Formula  Symmetry  System  Theory  Remark  Result
trigonal Ba3SrTa2O9  P-3m1  -  OFR2  -  formation energy per atom -3.11 eV/atom
hexagonal PbSe(10-10)  P63/mmc  14.6-Å-thick slab  LDA  doubtful: it includes the strain energy of another functional's geometry  E_surf 0.40 J/m^2
tetragonal PtIn6  P4/mmm  Fe-on-Pt substitution (Fe_Pt), 1 in every 4 substituted  GGA-PBEsol  -  electronic DOS in a window of about ±0.4 eV centered on the Fermi energy 0.513 states/eV per atom; spin polarization near the Fermi level -7.05 %; total magnetic moment per cell 1.981 μ_B; maximum site-projected spin moment 2.017 μ_B
tetragonal CuAlBr4  P-42c  Sn-on-Al substitution (Sn_Al), 1 in every 4 substituted  GGA-PBEsol  doubtful  total magnetic moment per cell 0.323 μ_B; maximum site-projected spin moment 0.056 μ_B
TiTe  Pnma  (100) surface, 10.1 Å film  r²SCAN  -  workfunction 4.62 eV
monoclinic HfTi2Ru6Fe3C3  C2/m  -  vdW-DF2  doubtful: it includes the strain energy of another functional's geometry  mixing energy relative to HfRu2FeC and TiRu2FeC in the P4/mmm structure 2.922 meV atom⁻¹
stannite-type Cu2CdSnSe4  -  Pb-on-Cu substitution (Pb_Cu), 1 in every 8 substituted  GGA-PBEsol  -  substitution energy 0.92 eV
monoclinic KHO  P21/c  Cs-on-K substitution (Cs_K), 1 in every 24 substituted  LDA  doubtful: it includes the strain energy of another functional's geometry  substitution energy 0.41 eV
monoclinic SnSbTe3  P21/m  sheet, 1L  HSE  -  calculated electronic band gap 0.00 eV
Al3In5P2Sb6  Pm  -  rMS-RPBEl  doubtful: it includes the strain energy of another functional's geometry  formation energy per atom -0.14 eV/atom
CoNi2B  Cmcm  (110) surface, 5.2 Å film  r2SCAN+SOC  -  magnetization M 0.53 μB/atom
tetragonal Sr3SiO5  P4/ncc  Bi-on-Sr substitution (Bi_Sr) (6-fold site), 1 in every 12 substituted  r2SCAN+D3(BJ)  -  substitution energy 5.96 eV
Cu2SnS3  -  (010) film, thickness t ≈ 11 Å (ordered-cell indices), O substitution at the outermost S sites  HSE  -  E_vac − E_VBM 5.15 eV
La2Sn2O7 pyrochlore  -  Pr-on-La substitution (Pr_La), 1 in every 8 substituted  GGA-PBEsol  -  total magnetic moment per cell 2 μ_B; maximum site-projected spin moment 1.853 μ_B
monoclinic Ag2SnTe3  Cc  neutral Ag-site vacancy (V_Ag) (site 1 of 2), 36-atom supercell  HSE  doubtful: a missing or small moment may come from starting with too little spin, or none  calculated energy separation between the highest filled and lowest empty states 0.000 eV
hexagonal La3IrNi2Zn3(10-10)  P-62m  6.2-Å-thick slab  GGA-PBEsol  -  workfunction 2.75 eV